Task: estimate the GAM result for a substitutional Cu impurity at the Al site (Cu_Al) in Heusler TaCo2Al (1 in every 8 substituted).
Answer: DOS near EF (about ±0.4 eV) 0.441 states/eV per atom, electron spin polarization in an energy window around EF 37.73 %, total spin moment per cell 14 Bohr magnetons and maximum atom-resolved spin moment 1.040 Bohr magnetons

Task: estimate the PBEsol result for a neutral S vacancy (next to 1 Mo and 2 V) in a sheet of MoVS4 (36-atom cell).
Answer: DOS near EF (about ±0.4 eV) 0.430 states/eV per atom

Task: estimate the HSE06 result for HfIrAl5 [P4/mmm, #123].
Answer: DOS near EF (about ±0.4 eV) 0.273 states/eV per atom

Q: What does LDA give for the (110) face of MnCu3Al4 [P4/mmm, #123] (10.3 Å thick) (remark: doubtful)?
A: The DOS near EF (about ±0.2 eV) is 0.296 states/eV per atom.

Q: What does r²SCAN+SOC give for Hf2NbS3Te3 [P3m1]?
A: The DOS near EF (about ±0.4 eV) is 0.403 states/eV per atom.

Task: estimate the LDA result for MgZnIn4Si2N8 [Amm2, #38] (remark: doubtful: it includes the strain energy of another functional's geometry).
Answer: formation energy referenced to the I-42m phases of MgIn2SiN4 and ZnIn2SiN4 1.129 meV atom⁻¹

Task: estimate the r²SCAN+rVV10 result for a two-dimensional (2D) nanosheet of CaBi2O4 [R-3m, #166] (2L).
Answer: CBM effective mass 1.00 m_e

Task: estimate the N12 result for the (10-10) face of NiIn6Bi2 [P-62m, #189] (13.8 Å thick).
Answer: electron work function 3.80 eV

Q: What does PBEsol give for ScHf5Si4 [P4/m, #83]?
A: The DOS near EF (about ±0.4 eV) is 0.712 states/eV per atom.

Q: What does LDA give for a substitutional Cd impurity at the Ag site (Cd_Ag) in KAgF6 [R-3m, #166] (1 in every 4 substituted)?
A: The total spin moment per cell is 3 Bohr magnetons and the maximum atom-resolved spin moment is 0.386 Bohr magnetons.

Task: estimate the r2SCAN result for Zr3IrGa5 [P-62m, #189].
Answer: DOS near EF (about ±0.2 eV) 0.360 states/eV per atom

Task: estimate the rVV10 result for Cu2AgSn3Sb3 [R3, #146] (remark: doubtful).
Answer: bulk modulus K 22 GPa

Task: estimate the HSE06 result for the (110) face of TiNi4 [I4/m, #87] (7.9 Å thick).
Answer: DOS near EF (about ±0.2 eV) 0.472 states/eV per atom

Task: estimate the LDA result for a neutral Zr self-interstitial (Zr_i) in Sc6ZrSe8 [I4/mmm, #139] (supercell size: 30 atoms, reference: pure elements) (remark: doubtful: it includes the strain energy of another functional's geometry).
Answer: ΔEf -0.11 eV

Q: What does PBEsol give for Ba4GeBr4 [C2/m, #12]?
A: The minimum optical phonon frequency ω_min at the Γ point (imaginary modes negative) is 33.68 cm-1.

Q: What does r²SCAN+rVV10 give for Sn2WMo2S10 [P1]?
A: The computed widest band gap in the vicinity of the Fermi level is 0.408 eV and the computed highest occupied to lowest unoccupied eigenvalue gap is 0.408 eV.